Calculated properties

1. SiO2 on Si(001), Si atom (bonded to 3 Si at 2.34 to 2.39 Å and 1 P at 2.35 Å; bonded to the added P; 2.4 Å into the Si from the interface) at P on Si's site with added H (charge +2; 2.7 Å into the Si from the interface) in a stack: HSE06 ΔSCF (remark: atoms' shifts narrowly missed their lab check; one small model of the interface; the frozen core made Si's shifts 12% too large in test molecules) Si 2p CLS vs. the same atom with the defect absent 1.24 eV